Na2MgTe2 (Ibam)
functional: r²SCAN+rVV10
distance between the nearest magnesium and tellurium atoms: 2.79 Å
distance between the nearest sodium and tellurium atoms: 3.10 Å

titanium iron silicide TiFeSi (Pnma, No. 62)
functional: r²SCAN
distance between the nearest iron and silicon atoms: 2.34 Å
distance between the nearest titanium and silicon atoms: 2.56 Å

Cs<sub>2</sub>Sb<sub>3</sub>O<sub>8</sub> (C2/m, No. 12)
functional: r²SCAN
distance between the nearest antimony and oxygen atoms: 1.99 Å
distance between the nearest cesium and oxygen atoms: 2.95 Å

La-Ni-Ga-Al compound La<sub>2</sub>Ni<sub>4</sub>Ga<sub>3</sub>Al (P-4m2, No. 115)
functional: r²SCAN
distance between the nearest nickel and gallium atoms: 2.40 Å
distance between the nearest nickel and aluminum atoms: 2.47 Å
distance between the nearest lanthanum and nickel atoms: 3.17 Å

trigonal Li3LuSb2 (P-3m1)
functional: r²SCAN
distance between the nearest lithium and antimony atoms: 2.70 Å
nearest-neighbour Li–Li distance: 2.80 Å
distance between the nearest lutetium and antimony atoms: 3.12 Å

C6H16Cl2CuN8O2S2 (P21/c)
functional: r²SCAN+rVV10
distance between the nearest hydrogen and chlorine atoms: 2.13 Å

Ni-Zn-Ga compound NiZnGa<sub>4</sub> (P4/mcc, No. 124)
functional: r²SCAN
distance between the nearest nickel and gallium atoms: 2.48 Å
nearest-neighbour Zn–Zn distance: 2.48 Å

thallium calcium tantalum sulfide TlCaTaS<sub>4</sub> (P2<sub>1</sub>/m, No. 11)
functional: r²SCAN+rVV10
distance between the nearest tantalum and sulfur atoms: 2.25 Å
distance between the nearest calcium and sulfur atoms: 2.88 Å
distance between the nearest thallium and sulfur atoms: 3.14 Å

cesium holmium thulium telluride Cs<sub>3</sub>Ho<sub>2</sub>TmTe<sub>6</sub> (C2/m, No. 12)
functional: r²SCAN+rVV10
distance between the nearest thulium and tellurium atoms: 3.06 Å
distance between the nearest holmium and tellurium atoms: 3.08 Å
distance between the nearest cesium and tellurium atoms: 3.76 Å

rubidium neptunium oxide Rb<sub>2</sub>NpO<sub>5</sub> (P4/mmm, No. 123)
functional: r²SCAN
distance between the nearest neptunium and oxygen atoms: 1.88 Å
distance between the nearest rubidium and oxygen atoms: 3.12 Å

Ho-Ir-In compound Ho<sub>4</sub>IrIn (F-43m, No. 216)
functional: r²SCAN
distance between the nearest holmium and iridium atoms: 2.78 Å
nearest-neighbour In–In distance: 3.18 Å
distance between the nearest holmium and indium atoms: 3.21 Å

Zr2Cr3Ru (Cmcm)
functional: r²SCAN
nearest-neighbour Cr–Cr distance: 2.43 Å
distance between the nearest chromium and ruthenium atoms: 2.61 Å
distance between the nearest zirconium and ruthenium atoms: 2.84 Å